{"formula": "tetragonal titanium aluminide (TiAl)", "sg": "P4/mmm", "case": "isolated [110] wire in vacuum, 1.71 nm in diameter,, hkl referred to the four-atom cell, 40 atoms/period (Al20Ti20)", "xc": "r2SCAN", "remark": "this method missed its lab check on elements' work functions; magnetic here, unlike the bulk, perhaps spuriously", "WF [eV]": 4.19}
{"formula": "adsorbate-free Pt (111) facet", "case": "F atom (bonded to Pt of the surface) of the adsorbed product of the step WF6 → WF5* + F*, adsorbed at an areal density of 0.94/nm²", "xc": "RPBE ΔSCF on r2SCAN+rVV10 geometries", "remark": "its lab check passed, but had no case like this; the program warned about the relaxation's electronic state; the product may have lower forms", "BE(F 1s) relative to the Fermi edge with single-line experimental calibration [eV]": 681.41}
{"formula": "O vacancy near the Al2O3/Ga-terminated GaAs(001) interface", "case": "4.7 Å into the amorphous Al2O3 from interface 2, the lower cation-terminated (001) face of GaAs against Al2O3, at a site bonded to 4 Al", "xc": "HSE06", "remark": "one site in one model; includes a wider rearrangement of the stack; not converged with the cell's size; a lower structure may be missing; this method missed its lab check", "effective correlation energy U_eff at charge state +1 [eV]": -0.63}
{"formula": "the gas-phase protolysis Ti(CH3CH(CH3)O)4 + HCOOH → Ti(CH3CH(CH3)O)3(HCOO) + CH3CH(CH3)OH", "xc": "ωB97X-D3(BJ)", "length of the first reactant's titanium–oxygen bond undergoing reaction [Å]": 1.80, "Mayer bond index for the Ti-O bond that reacts in the first reactant": 0.97, "Hirshfeld stockholder charge of the first reactant's titanium atom [e]": 0.60, "separation between the H and O atoms of the second reactant's reacting bond [Å]": 0.97, "Mayer bond order (MBO) of the reactive H–O bond in the second reactant": 0.95}